Calculated properties

According to PBEsol, monoclinic SnPbSeTe [C2, monoclinic] has a formation energy referenced to the Pmm2 phases of Pb2SeTe and Sn2SeTe of 2.370 meV per atom. According to SCAN+rVV10, SnPb3Se2Te2 [Fmm2] has a formation energy referenced to the Pmm2 phases of Pb2SeTe and Sn2SeTe of 0.188 meV per atom.